Simulation summary

At the DFT-HSE06 level, a Hf vacancy neighboring S replacing O in baddeleyite-type hafnium oxide (charge -1, spin 1/2, on the O site with 3 Hf at a mean 2.08 Å, about C1 symmetry, nucleus: O with 1 S at 1.61 Å and 2 Hf at 2.12 to 2.32 Å, 1.61 Å from the atom with the most spin) (remark: this charge is never the stable one) shows a local p-channel spin population (PAW-sphere projection) of 0.072 electrons.
At the DFT-HSE06 level, an Y vacancy neighboring N replacing O in bixbyite yttrium oxide (charge 0, spin 1, on the Y site with 6 O at a mean 2.28 Å, about C1 symmetry, nucleus: N with 1 O at 1.26 Å and 2 Y at 2.70 to 2.75 Å, part of the defect and with the most spin) shows a local p-channel spin population (PAW-sphere projection) of 0.867 electrons.
According to DFT-HSE06, Ga on Sn's site next to Sb on Sn's site in rutile SnO2 (P42/mnm) (charge +1, spin 1/2, about Cs symmetry, nucleus: O with 1 Ga at 2.16 Å and 2 Sn at 2.18 to 2.21 Å, with the most spin) has a local p-channel spin population (PAW-sphere projection) of 0.716 electrons.
At the DFT-HSE06 level, Zn replacing Ga neighboring Ge replacing Ga in beta-gallium oxide (C2/m, no. 12) (charge +1, spin 1/2, on the Ga site with 4 O at a mean 1.84 Å and the Ga site with 4 O at a mean 1.84 Å, about C1 symmetry, nucleus: O with 2 Ga at 1.91 to 2.03 Å and 1 Zn at 2.01 Å, with the most spin) shows a local p-channel spin population (PAW-sphere projection) of 0.596 electrons.
According to DFT-HSE06, Cu on La's site in hexagonal La2O3 (P-3m1) (charge -1, spin 1/2, about Cs symmetry, nucleus: O with 1 Cu at 2.05 Å and 3 La at 2.35 to 2.38 Å, 2.05 Å from the atom with the most spin) has a local p-channel spin population (PAW-sphere projection) of 0.073 electrons.
At the DFT-HSE06 level, Ca on Al's site next to Sc on Al's site in wurtzite AlN (P63mc) (charge +1, spin 1, about Cs symmetry, nucleus: N with 4 Al at 1.85 to 1.90 Å, 2.8 Å from the atom with the most spin, mean of 2 alike) shows a local p-channel spin population (PAW-sphere projection) of 0.043 electrons.
At the DFT-HSE06 level, Ca on Al's site next to Ge on Al's site in α-Al2O3 (R-3c) (charge +2, spin 1, about C1 symmetry, nucleus: O with 3 Al at 1.86 to 1.93 Å and 1 Ca at 2.14 Å, 2.14 Å from the atom with the most spin) shows a local p-channel spin population (PAW-sphere projection) of 0.338 electrons.
At the DFT-HSE06 level, an interstitial Rh atom in beta-silicon nitride (charge 0, spin 1/2, about C1 symmetry, nucleus: N with 3 Si at 1.75 to 1.76 Å and 1 Rh at 2.41 Å, 2.41 Å from the atom with the most spin) shows a local p-channel spin population (PAW-sphere projection) of 0.036 electrons.
At the DFT-HSE06 level, a B vacancy neighboring antisite N on the B sublattice in h-boron nitride (P63/mmc, no. 194) (at the measured lattice, charge -2, spin 1/2, about C1 symmetry, nucleus: N with 1 N at 1.29 Å and 1 B at 1.43 Å, 1.29 Å from the atom with the most spin) shows a local p-channel spin population (PAW-sphere projection) of 0.171 electrons.
According to DFT-HSE06, Tc replacing Zr in baddeleyite (zirconia) (charge -1, spin 1, about C1 symmetry, nucleus: O with 2 Zr at 2.04 to 2.13 Å and 1 Tc at 2.10 Å, 2.1 Å from the atom with the most spin) has a local p-channel spin population (PAW-sphere projection) of 0.009 electrons.
At the DFT-HSE06 level, vanadium replacing Hf in zircon-type hafnium silicate (charge 0, spin 1/2, about D2d symmetry, nucleus: O with 1 Si at 1.63 Å, 1 Hf at 2.11 Å and 1 V at 2.17 Å, 2.17 Å from the atom with the most spin, mean of 4 alike) shows a local p-channel spin population (PAW-sphere projection) of -0.023 electrons.
According to DFT-HSE06, Hf on Si's site next to interstitial Cu in alpha-quartz SiO2 (P3221) (charge 0, spin 1/2, about C1 symmetry, nucleus: O with 2 Si at 1.63 to 1.64 Å and 1 Cu at 2.17 Å, 2.17 Å from the atom with the most spin) (remark: this charge is never the stable one) has a local p-channel spin population (PAW-sphere projection) of 0.008 electrons.
At the DFT-HSE06 level, Ga replacing Ti neighboring Al replacing Ti in rutile (titanium dioxide) (charge -1, spin 1/2, about C1 symmetry, nucleus: O with 1 Al at 1.96 Å, 1 Ga at 2.06 Å and 1 Ti at 2.19 Å, with the most spin) (remark: this charge is never the stable one) shows a local p-channel spin population (PAW-sphere projection) of 0.711 electrons.
At the DFT-HSE06 level, Os replacing Ti in tetragonal strontium titanate (charge 0, spin 1, about C1 symmetry, nucleus: O with 1 Os at 1.93 Å, 1 Ti at 2.04 Å and 2 Sr at 2.68 Å, 1.93 Å from the atom with the most spin) (remark: some of the distortion may be the host's own) shows a local p-channel spin population (PAW-sphere projection) of 0.116 electrons.
According to DFT-HSE06, an O vacancy in monoclinic IGZO (P2/m, no. 10) (Ga and Zn ordered in rows, charge +1, spin 1/2, on the O site with 3 In and 1 Zn at a mean 2.12 Å, about Cs symmetry, nucleus: O with 1 Ga at 1.99 Å and 3 In at 2.18 to 2.23 Å, 2.18 Å from the atom with the most spin, mean of 2 alike) (remark: this charge is never the stable one) has a local p-channel spin population (PAW-sphere projection) of 0.040 electrons.
According to DFT-HSE06, F replacing O neighboring C replacing O in HZO (Pc, no. 7) (polar orthorhombic phase, Hf and Zr in alternate (001) planes, charge 0, spin 1/2, on the O site with 1 Hf and 2 Zr at a mean 2.11 Å and the O site with 2 Hf and 2 Zr at a mean 2.19 Å, about C1 symmetry, nucleus: O with 2 Zr at 2.00 to 2.19 Å and 1 Hf at 2.16 Å, 2.81 Å from the atom with the most spin) (remark: this charge is never the stable one) has a local p-channel spin population (PAW-sphere projection) of 0.014 electrons.
At the DFT-HSE06 level, Si replacing Ge neighboring Al replacing Ge in argutite (germanium dioxide) (charge 0, spin 1/2, about Cs symmetry, nucleus: O with 1 Si at 1.78 Å and 2 Ge at 1.90 to 1.95 Å, 2.54 Å from the atom with the most spin, mean of 2 alike) shows a local p-channel spin population (PAW-sphere projection) of 0.027 electrons.